Relaxed structures from a DFT study of these cases:
- tricarbonyl(trimethylenemethane)ruthenium adsorbed on a full inhibitor layer of benzoic acid (bound by PhCOOH → C7H5O2* + ½ H2; 1.9 per nm²) on bare Ru(0001)
- the reaction Ru(tmm)(CO)3 → Ru(tmm)(CO)2* + CO* (Ru(tmm)(CO)3 = tricarbonyl(trimethylenemethane)ruthenium) at a full inhibitor layer of benzoic acid (bound by PhCOOH → C7H5O2* + ½ H2; 1.9 per nm²) on bare Ru(0001)
- the reaction [C7H5O2]* + Ru(tmm)(CO)3 → [C7H5O2]Ru(tmm)(CO)2* + CO (Ru(tmm)(CO)3 = tricarbonyl(trimethylenemethane)ruthenium) at a full inhibitor layer of benzoic acid (bound by PhCOOH → C7H5O2* + ½ H2; 1.9 per nm²) on bare Ru(0001)
- the reaction Ru(tmm)(CO)3 → C7H5O3Ru* + H* (by C-H scission; Ru(tmm)(CO)3 = tricarbonyl(trimethylenemethane)ruthenium) at a full inhibitor layer of benzoic acid (bound by PhCOOH → C7H5O2* + ½ H2; 1.9 per nm²) on bare Ru(0001)
- tricarbonyl(trimethylenemethane)ruthenium adsorbed on a full inhibitor layer of benzoic acid (bound by PhCOOH → C7H5O2* + ½ H2; 1.9 per nm²), less one molecule per cell, on bare Ru(0001)
- the reaction Ru(tmm)(CO)3 → Ru(tmm)(CO)2* + CO* (Ru(tmm)(CO)3 = tricarbonyl(trimethylenemethane)ruthenium) at a full inhibitor layer of benzoic acid (bound by PhCOOH → C7H5O2* + ½ H2; 1.9 per nm²), less one molecule per cell, on bare Ru(0001)

They can include metastable forms and reference structures, such as a clean host or a free molecule. Learned potentials proposed many of the starting structures, and made any amorphous part.

A slab (C21H16O7Ru101), relaxed in r2SCAN+rVV10 with the first 50 atoms held:
145
Lattice="13.485 0 0 -6.7425 11.6784 0 0 0 25" pbc="T T F"
Ru 0 1.557 6
Ru 2.697 1.557 6
Ru 5.394 1.557 6
Ru 8.091 1.557 6
Ru 10.788 1.557 6
Ru -1.349 3.893 6
Ru 1.348 3.893 6
Ru 4.045 3.893 6
Ru 6.742 3.893 6
Ru 9.439 3.893 6
Ru -2.697 6.229 6
Ru 0 6.229 6
Ru 2.697 6.229 6
Ru 5.394 6.229 6
Ru 8.091 6.229 6
Ru -4.046 8.564 6
Ru -1.349 8.564 6
Ru 1.348 8.564 6
Ru 4.045 8.564 6
Ru 6.742 8.564 6
Ru -5.394 10.9 6
Ru -2.697 10.9 6
Ru 0 10.9 6
Ru 2.697 10.9 6
Ru 5.394 10.9 6
Ru 1.348 0.779 8.126
Ru 4.045 0.779 8.126
Ru 6.742 0.779 8.126
Ru 9.439 0.779 8.126
Ru 12.136 0.779 8.126
Ru 0 3.114 8.126
Ru 2.697 3.114 8.126
Ru 5.394 3.114 8.126
Ru 8.091 3.114 8.126
Ru 10.788 3.114 8.126
Ru -1.349 5.45 8.126
Ru 1.348 5.45 8.126
Ru 4.045 5.45 8.126
Ru 6.742 5.45 8.126
Ru 9.439 5.45 8.126
Ru -2.697 7.786 8.126
Ru 0 7.786 8.126
Ru 2.697 7.786 8.126
Ru 5.394 7.786 8.126
Ru 8.091 7.786 8.126
Ru -4.046 10.121 8.126
Ru -1.349 10.121 8.126
Ru 1.348 10.121 8.126
Ru 4.045 10.121 8.126
Ru 6.742 10.121 8.126
Ru 5.407 1.569 10.223
Ru -1.353 3.858 10.244
Ru -2.701 6.227 10.237
Ru 0.014 6.242 10.233
Ru 2.712 6.231 10.25
Ru -1.342 8.561 10.246
Ru 1.341 8.55 10.243
Ru -2.692 10.89 10.231
Ru -0.009 10.9 10.249
Ru 2.682 10.915 10.215
Ru 5.393 10.89 10.208
Ru -0.016 1.533 10.286
Ru 10.791 1.533 10.264
Ru 2.685 1.567 10.25
Ru 8.08 1.559 10.262
Ru 1.337 3.882 10.253
Ru 4.051 3.893 10.256
Ru 6.746 3.89 10.254
Ru 9.446 3.892 10.266
Ru 5.396 6.241 10.257
Ru 8.104 6.219 10.26
Ru -4.051 8.558 10.265
Ru 4.055 8.574 10.251
Ru 6.724 8.569 10.254
Ru -5.397 10.908 10.251
Ru 1.346 0.762 12.336
Ru 4.052 0.779 12.257
Ru 9.422 0.763 12.292
Ru 0.019 3.097 12.321
Ru 2.708 3.133 12.287
Ru 8.115 3.139 12.306
Ru 10.755 3.071 12.293
Ru -1.336 5.403 12.28
Ru 1.416 5.434 12.279
Ru 4.096 5.482 12.278
Ru 6.753 5.452 12.287
Ru -2.71 7.802 12.34
Ru -0.036 7.786 12.346
Ru 2.67 7.762 12.309
Ru 8.09 7.761 12.296
Ru -4.025 10.131 12.308
Ru -1.313 10.104 12.277
Ru 1.329 10.123 12.261
Ru 3.941 10.13 12.326
Ru 6.759 10.134 12.325
Ru 6.758 0.766 12.35
Ru 5.41 3.167 12.394
Ru 9.45 5.452 12.366
Ru 5.376 7.784 12.443
Ru 12.091 0.723 12.558
C 6.769 8.7 13.859
C 3.649 8.923 13.992
C 11.856 1.23 14.328
C 3.97 2.295 14.347
C 2.799 0.046 14.388
C 5.347 0.229 14.384
O 1.672 0.674 14.41
C 4.042 0.848 14.382
O 0.169 3.412 14.392
C 0.338 4.688 14.371
C -2.154 5.088 14.414
O 1.516 5.222 14.37
C -0.821 5.607 14.382
C -0.548 7.049 14.405
O 7.673 8.034 14.403
O -3.87 10.433 14.409
C 6.544 1.01 14.501
C 6.43 2.451 14.492
C 5.153 3.086 14.547
C -3.302 5.965 14.462
C -3.025 7.396 14.502
C -1.701 7.897 14.506
O 2.756 8.227 14.473
H 3 2.743 14.594
Ru 5.287 9.865 14.56
H -2.271 4.044 14.697
H -1.35 10.859 14.663
H 7.302 3.026 14.801
H -1.565 8.916 14.844
H 5.057 4.089 14.944
H 0.385 7.363 14.87
H -3.795 8.061 14.862
H 7.422 0.564 14.956
H 9.3 5.622 14.996
O 11.669 1.678 15.385
H 6.256 7.891 16.289
C 5.343 8.472 16.275
H 7.521 9.988 16.265
C 6.58 10.523 16.266
H 6.63 11.604 16.307
H 4.414 7.925 16.378
C 4.163 10.535 16.386
H 3.233 9.992 16.506
H 4.125 11.611 16.475
C 5.385 9.85 16.648

A slab (C21H16O7Ru101), relaxed in r2SCAN+rVV10 with the first 50 atoms held:
145
Lattice="13.485 0 0 -6.7425 11.6784 0 0 0 25" pbc="T T F"
Ru 0 1.557 6
Ru 2.697 1.557 6
Ru 5.394 1.557 6
Ru 8.091 1.557 6
Ru 10.788 1.557 6
Ru -1.349 3.893 6
Ru 1.348 3.893 6
Ru 4.045 3.893 6
Ru 6.742 3.893 6
Ru 9.439 3.893 6
Ru -2.697 6.229 6
Ru 0 6.229 6
Ru 2.697 6.229 6
Ru 5.394 6.229 6
Ru 8.091 6.229 6
Ru -4.046 8.564 6
Ru -1.349 8.564 6
Ru 1.348 8.564 6
Ru 4.045 8.564 6
Ru 6.742 8.564 6
Ru -5.394 10.9 6
Ru -2.697 10.9 6
Ru 0 10.9 6
Ru 2.697 10.9 6
Ru 5.394 10.9 6
Ru 1.348 0.779 8.126
Ru 4.045 0.779 8.126
Ru 6.742 0.779 8.126
Ru 9.439 0.779 8.126
Ru 12.136 0.779 8.126
Ru 0 3.114 8.126
Ru 2.697 3.114 8.126
Ru 5.394 3.114 8.126
Ru 8.091 3.114 8.126
Ru 10.788 3.114 8.126
Ru -1.349 5.45 8.126
Ru 1.348 5.45 8.126
Ru 4.045 5.45 8.126
Ru 6.742 5.45 8.126
Ru 9.439 5.45 8.126
Ru -2.697 7.786 8.126
Ru 0 7.786 8.126
Ru 2.697 7.786 8.126
Ru 5.394 7.786 8.126
Ru 8.091 7.786 8.126
Ru -4.046 10.121 8.126
Ru -1.349 10.121 8.126
Ru 1.348 10.121 8.126
Ru 4.045 10.121 8.126
Ru 6.742 10.121 8.126
Ru 2.685 1.569 10.246
Ru 5.404 1.562 10.224
Ru 10.788 1.562 10.246
Ru -1.353 3.877 10.238
Ru -2.704 6.231 10.218
Ru 0.021 6.241 10.237
Ru 5.389 6.226 10.243
Ru 4.042 8.575 10.193
Ru -2.69 10.886 10.236
Ru 0.008 1.557 10.263
Ru 8.086 1.563 10.271
Ru 1.342 3.898 10.263
Ru 4.044 3.893 10.268
Ru 6.753 3.891 10.262
Ru 9.442 3.887 10.269
Ru 2.706 6.245 10.281
Ru 8.091 6.232 10.253
Ru -4.043 8.558 10.263
Ru -1.344 8.558 10.268
Ru 1.369 8.562 10.269
Ru 6.747 8.568 10.256
Ru -5.387 10.906 10.258
Ru 0.002 10.907 10.264
Ru 2.706 10.881 10.251
Ru 5.387 10.878 10.263
Ru 1.34 0.769 12.316
Ru 4.034 0.774 12.274
Ru 9.45 0.775 12.308
Ru 12.126 0.769 12.279
Ru -0.008 3.094 12.313
Ru 2.702 3.144 12.298
Ru 8.095 3.111 12.303
Ru 10.753 3.102 12.296
Ru -1.338 5.446 12.261
Ru 1.363 5.436 12.34
Ru 4.04 5.449 12.291
Ru 9.418 5.429 12.35
Ru 6.732 5.453 12.316
Ru -2.685 7.791 12.334
Ru 0.013 7.837 12.295
Ru 5.444 7.802 12.343
Ru 8.092 7.796 12.281
Ru -4.043 10.107 12.324
Ru -1.304 10.105 12.297
Ru 1.333 10.112 12.293
Ru 6.776 10.092 12.286
Ru 6.757 0.765 12.353
Ru 5.396 3.137 12.357
Ru 4.073 10.195 12.433
Ru 2.666 7.797 12.476
C 5.702 7.027 14.106
C 4.245 11.613 14.094
H 11.864 0.671 14.195
H 10.075 0.545 14.34
C 3.932 2.225 14.336
C -2.644 4.676 14.334
C 2.695 0.002 14.387
C 5.243 0.115 14.362
O 1.574 0.642 14.401
C 3.959 0.777 14.388
O -0.127 3.317 14.395
C -0.089 4.61 14.381
O 1.026 5.257 14.415
C -1.369 5.365 14.379
C -1.381 6.808 14.362
C 2.2 7.966 14.359
O -3.993 10.388 14.43
C 6.467 0.861 14.5
C 6.4 2.301 14.487
C 5.144 2.987 14.506
C 9.606 5.401 14.498
C -3.853 6.834 14.46
C -2.607 7.547 14.485
H 2.978 2.705 14.591
H 10.851 3.61 14.589
O 6.352 6.112 14.583
H -0.449 7.303 14.634
Ru 4.316 8.486 14.634
H -1.485 10.732 14.625
H 7.281 2.849 14.814
H 8.734 7.369 14.768
H 5.09 3.984 14.928
H 8.741 4.905 14.922
H -2.597 8.547 14.902
H 6.578 10.306 14.896
H 7.319 0.383 14.969
O 1.378 7.975 15.205
C 4.444 10.624 15.182
C 5.7 10.001 15.467
H 2.337 10.378 15.59
C 3.339 10.075 15.874
C 4.286 7.432 16.195
H 5.916 9.74 16.496
H 3.457 9.772 16.906
O 4.276 6.764 17.127

A slab (C21H16O7Ru101), relaxed in r2SCAN+rVV10 with the first 50 atoms held:
145
Lattice="13.485 0 0 -6.7425 11.6784 0 0 0 25" pbc="T T F"
Ru 0 1.557 6
Ru 2.697 1.557 6
Ru 5.394 1.557 6
Ru 8.091 1.557 6
Ru 10.788 1.557 6
Ru -1.349 3.893 6
Ru 1.348 3.893 6
Ru 4.045 3.893 6
Ru 6.742 3.893 6
Ru 9.439 3.893 6
Ru -2.697 6.229 6
Ru 0 6.229 6
Ru 2.697 6.229 6
Ru 5.394 6.229 6
Ru 8.091 6.229 6
Ru -4.046 8.564 6
Ru -1.349 8.564 6
Ru 1.348 8.564 6
Ru 4.045 8.564 6
Ru 6.742 8.564 6
Ru -5.394 10.9 6
Ru -2.697 10.9 6
Ru 0 10.9 6
Ru 2.697 10.9 6
Ru 5.394 10.9 6
Ru 1.348 0.779 8.126
Ru 4.045 0.779 8.126
Ru 6.742 0.779 8.126
Ru 9.439 0.779 8.126
Ru 12.136 0.779 8.126
Ru 0 3.114 8.126
Ru 2.697 3.114 8.126
Ru 5.394 3.114 8.126
Ru 8.091 3.114 8.126
Ru 10.788 3.114 8.126
Ru -1.349 5.45 8.126
Ru 1.348 5.45 8.126
Ru 4.045 5.45 8.126
Ru 6.742 5.45 8.126
Ru 9.439 5.45 8.126
Ru -2.697 7.786 8.126
Ru 0 7.786 8.126
Ru 2.697 7.786 8.126
Ru 5.394 7.786 8.126
Ru 8.091 7.786 8.126
Ru -4.046 10.121 8.126
Ru -1.349 10.121 8.126
Ru 1.348 10.121 8.126
Ru 4.045 10.121 8.126
Ru 6.742 10.121 8.126
Ru 5.402 1.561 10.222
Ru 10.779 1.556 10.239
Ru -1.35 3.869 10.241
Ru -2.702 6.231 10.222
Ru 0.015 6.24 10.242
Ru 5.382 6.213 10.23
Ru 1.347 8.569 10.248
Ru 4.041 8.58 10.226
Ru 6.766 8.578 10.239
Ru -2.69 10.884 10.237
Ru 2.716 10.9 10.242
Ru 5.397 10.888 10.246
Ru 0 1.552 10.267
Ru 2.684 1.569 10.254
Ru 8.087 1.556 10.262
Ru 1.346 3.896 10.267
Ru 4.046 3.908 10.29
Ru 6.747 3.89 10.254
Ru 9.447 3.888 10.271
Ru 2.704 6.235 10.261
Ru 8.094 6.231 10.259
Ru -4.039 8.56 10.259
Ru -1.347 8.558 10.266
Ru -5.393 10.915 10.254
Ru -0.004 10.906 10.261
Ru 1.343 0.771 12.327
Ru 4.034 0.769 12.276
Ru 9.448 0.767 12.292
Ru 0.006 3.103 12.321
Ru 2.703 3.15 12.308
Ru 5.398 3.115 12.344
Ru 8.107 3.09 12.296
Ru 10.745 3.071 12.304
Ru -1.341 5.439 12.27
Ru 1.371 5.448 12.333
Ru 6.754 5.446 12.317
Ru 9.421 5.425 12.336
Ru -2.689 7.788 12.337
Ru 0.007 7.835 12.291
Ru 5.434 7.824 12.256
Ru 8.08 7.797 12.279
Ru -4.05 10.101 12.318
Ru -1.314 10.107 12.3
Ru 1.367 10.128 12.284
Ru 4.061 10.106 12.344
Ru 6.735 10.091 12.286
Ru 6.768 0.76 12.357
Ru 12.105 0.756 12.41
Ru 4.038 5.484 12.41
Ru 2.651 7.814 12.364
C 5.334 6.376 13.828
C 5.265 0.012 14.348
C 12.103 0.784 14.28
C 4.004 2.151 14.342
C -2.59 4.666 14.341
O 1.612 0.635 14.406
C 3.996 0.707 14.39
O -0.042 3.383 14.398
C -0.04 4.674 14.387
C -1.339 5.392 14.391
O 1.058 5.352 14.413
O 6.283 5.783 14.413
C -1.391 6.834 14.371
C 2.266 8.078 14.389
O -4.006 10.351 14.424
C -4.03 11.644 14.392
C 6.506 0.728 14.511
C 6.475 2.161 14.491
C 5.235 2.882 14.491
C 9.637 5.357 14.485
C -3.862 6.789 14.453
C -2.637 7.538 14.49
Ru 4.238 8.074 14.493
H 3.064 2.655 14.599
H 10.936 3.602 14.601
H -0.474 7.358 14.637
H -1.489 10.625 14.603
H 8.706 7.299 14.747
H 7.37 2.693 14.811
H 7.357 0.215 14.944
H 5.211 3.878 14.914
H 8.784 4.835 14.901
H -2.659 8.538 14.908
O 1.302 8.283 15.054
O 12.099 0.828 15.433
H 6.44 9.583 15.552
H 6.718 7.772 15.803
C 6.024 8.602 15.753
H 4.25 10.529 15.903
C 3.866 9.543 16.126
C 4.211 7.204 16.528
C 4.787 8.506 16.456
H 2.851 9.484 16.499
H 4.864 6.343 16.607
H 3.205 7.09 16.914
